ZrSSe, two-dimensional (2D) nanosheet, biaxially strained in plane by +1.5% by PET-OMat-S (machine-learned potential) → E_strained − E_unstrained 4.381 meV per atom, avg. in-plane σ2D (tension > 0) 1.127 N/m
AlGaN2 (space group P4/mmm), +0.5% uniaxial strain along [110] by PBE+D3 → E_strained − E_unstrained 0.196 meV per atom, axial stress under uniaxial loading (tensile positive) 1.372 GPa